hybrid DFT (HSE06) gives intermetallic Fe₃Sn [P6₃/mmc, No. 194] (-0.5% (101̄0) biaxial strain) a calculated bandgap energy of 0.00 eV.
SOGGA gives MoS₂Te₂Ti [P6̄m2, No. 187] (cell parameters taken from ZrMoS₂Te₂) a mean density of states in a window of roughly ±0.2 eV centred on EF of 0.619 states/eV per atom, a spin polarisation near the Fermi level of 33.45 % and a maximum site-projected spin moment of 0.175 Bohr magnetons.
DFT (PBEsol) predicts that KRbU2O6 [Fm-3m] (+3% uniaxial strain along [111]) has a volume per atom of 16.0 A^3/atom.
DFT (PBEsol) gives AsGa₃In₃P₅ [P3m1, No. 156] ([11̄00] axis strained uniaxially by +2%) a calculated minimum direct energy gap of 0.454 eV.
hybrid DFT (HSE06) predicts that Ag₂Cu₂InMgSc₂ [P4̄m2, No. 115] (remark: without LO-TO splitting) has a top zone-centre optical mode of 257 cm-1.
DFT (PBEsol) predicts that NbTi₃P₂ (niobium titanium phosphide) [I4mm, No. 107] has a volume per atom of 14.5 A^3/atom.
MACE-MPA-0 (machine-learned potential) predicts that Sc3Tl [Pm-3m] has a polycrystalline shear modulus in the Voigt-Reuss-Hill approximation of 41.02 GPa, a Young's modulus E in the Hill approximation of 100.1 GPa, an elastic stiffness constant C11 of 99.43 GPa, an elastic stiffness constant C12 of 39.87 GPa, an elastic stiffness constant C44 of 50.83 GPa and a Poisson's ratio νH in the Hill approximation of 0.221.
DFT (PBEsol) gives intermetallic Sc₃Cu₄ [I4/mmm, No. 139] (-0.8% (001) biaxial strain) a volume per atom of 15.8 A^3/atom.
DFT (PBEsol) predicts that LaO₂ (lanthanum oxide) [I4₁/amd, No. 141] (remark: doubtful: a missing or small moment may come from starting with too little spin, or none) has a mean density of states in a window of roughly ±0.2 eV centred on EF of 1.421 states/eV per atom and a total-energy difference E − E_C2/m of 499.3 meV atom⁻¹.
DFT (PBEsol) predicts that intermetallic Ag₅Au₂ [I4/mmm, No. 139] (+2% (100) biaxial strain) has an E(ε) − E(0) of 8.804 meV atom⁻¹ and an avg. in-plane stress (+ = tension) of 4.132 GPa.
mBJ predicts that Mg₂Cd₂ZnS₅ (magnesium cadmium zinc sulfide) [Imm2, No. 44] has an average electron effective mass of 0.30 m0.
r²SCAN+D3(BJ) gives YInCl₆ (yttrium indium chloride) [C2/c, No. 15] a volumetric mass density of 3.071 g/cm^3, an average nearest-neighbor distance of 2.568 angstrom, a lattice parameter along the a axis of 12.08 angstrom, a length of lattice vector b of 11.50 angstrom, a cell parameter along the c axis of 6.588 angstrom and a β (conventional cell) of 100.4 degrees.